First-principles data

Formula	System	Method	Remark	BE(Mo 3d5/2) relative to the Fermi edge with single-line experimental calibration [eV]	ΔBE(Mo 3d5/2) vs. the substrate peak [eV]
Mo(110), with half a layer of O in threefold hollows (2×1)	surface Mo atom (bonded to O and 10 Mo, and to N of the adsorbate; 1.1 Å below the adsorbate-free surface's top heavy atom; one of 2 alike) beside reacted Zr(NEtMe)4 (split into C9H24N3Zr (on Mo and O) and C3H8N (on Mo)), coverage 0.55 per nm²	PBEsol ΔSCF on r²SCAN+rVV10 geometries	its lab check passed, but had no case like this; other products may be lower	227.97	0.07